{"compound": "bixbyite In2O3", "space_group": "Ia-3", "system": "Mg on In's site next to Si on In's site, charge +1, spin 1/2, on the In site with 6 O at a mean 2.18 Å and the In site with 6 O at a mean 2.19 Å, about C1 symmetry, nucleus: In with 6 O at 2.13 to 2.23 Å, 4.76 Å from the atom with the most spin", "method": "r2SCAN on HSE06 geometries", "remark": "a lower, rearranged state exists; the isotropic part lacks core polarization", "Fermi contact hyperfine parameter a of ¹¹⁵In [MHz]": -24.3, "¹¹⁵In dipolar hyperfine coupling T (A∥ = A_iso + 2T) [MHz]": 1.72}